With PBE, we obtain for CoRh2Te4 [No. 12] a theoretical density of 8.48 g cm⁻³, a ΔE vs. competing phases of 73 meV per atom, a cohesive energy of 4.02 eV/atom and a density of states at the Fermi energy of 0.58 per eV per atom.